Compound & Case & Method & Remark & Result \\
\hline
bare (-111) surface of monoclinic HfO2 & C atom (bonded to N and 3 C; one of 2 alike) of intact adsorbed SiH2(NHtBu)2, coverage 0.76 per nm² & PBEsol ΔSCF on r²SCAN+rVV10 geometries & not checked against measurements; at best metastable, as a reacted form is lower & core-level C 1s binding-energy shift (relative to C bonded to N and 3 C in gaseous SiH2(NHtBu)2) -0.23 eV \\
α-cristobalite SiO2(101) surface with 4.9 single silanol groups per nm² & C atom (bonded to 3 H and C; 2.6 Å above the adsorbate-free surface's top heavy atom) of intact adsorbed AlEt2Cl, coverage 0.61 per nm² & PBEsol ΔSCF on r²SCAN+rVV10 geometries & not checked against measurements & core-level C 1s binding-energy shift (relative to C bonded to 3 H and C in gaseous AlEt2Cl, a mean over 2 such atoms) -1.07 eV \\
Ir(111), with a quarter layer of O in fcc hollows (2×2) & C atom (bonded to H, 2 C and Ir; one of 7 alike) of intact adsorbed (1,5-cyclooctadiene)(ethylcyclopentadienyl)iridium, coverage 0.98 per nm² & RPBE ΔSCF on r²SCAN+rVV10 geometries & not checked against measurements; the hole is probably overscreened in this small cell; a charge-transfer final state, so the main line may lie higher & core-level C 1s binding-energy shift (relative to C bonded to H, 2 C and Ir in gaseous Ir(EtCp)(cod), a mean over 7 such atoms, after adding the adsorbate-free surface's work function) 0.59 eV \\
bare (-111) surface of monoclinic ZrO2 & C atom (in C2H6N; bonded to 3 H and N; C-N 1.44 Å; one of 3 alike) of the adsorbed product of the step Hf(NMe2)3* → Hf(NMe2)2* + NMe2* (earlier: Hf(NMe2)4 dissociates at its bond to NMe2), coverage 0.75 per nm² & PBEsol ΔSCF on r²SCAN+rVV10 geometries & not checked against measurements; the product may have lower forms & core-level shift of C 1s, referenced to C bonded to 3 H and N in isolated Hf(NMe2)4, mean of 8 such atoms -0.68 eV \\